Simulation summary

compound, symmetry, method, result
perovskite manganese metastannate, Pnma, HSE06, maximum absolute site-projected moment within Mn spheres 4.21 Bohr magnetons
MnP4O11, P2_1/c, HSE06, maximum absolute site-projected moment within Mn spheres 4.30 Bohr magnetons
Rb3Pb2MnF9, P-3m1, HSE06, maximum absolute site-projected moment within Mn spheres 4.25 Bohr magnetons
CsHgNiF6, Imma, HSE06, maximum absolute site-projected moment within Ni spheres 0.86 Bohr magnetons
V7O13, P-1, HSE06, maximum absolute site-projected moment within V spheres 1.43 Bohr magnetons; maximum absolute site-projected moment within O spheres 0.10 Bohr magnetons
K2NbSi6O15, P-1, HSE06, maximum absolute site-projected moment within Nb spheres 0.49 Bohr magnetons
TlRuBr6, C2/m, HSE06, maximum absolute site-projected moment within Ru spheres 0.79 Bohr magnetons
Cs2Mn3Cl8, C2/m, HSE06, maximum absolute site-projected moment within Mn spheres 4.50 Bohr magnetons
MnCr2VO8, Cmmm, HSE06, maximum absolute site-projected moment within Mn spheres 2.50 Bohr magnetons; maximum absolute site-projected moment within Cr spheres 2.10 Bohr magnetons; maximum absolute site-projected moment within V spheres 0.20 Bohr magnetons
Cs4AcO4, C2/m, HSE06, maximum absolute site-projected moment within O spheres 0.44 Bohr magnetons
FeVSbO6, P4_2nm, HSE06, maximum absolute site-projected moment within Fe spheres 4.05 Bohr magnetons; maximum absolute site-projected moment within V spheres 0.81 Bohr magnetons
Zn2Mn3O8, Pmn2_1, HSE06, maximum absolute site-projected moment within Mn spheres 2.63 Bohr magnetons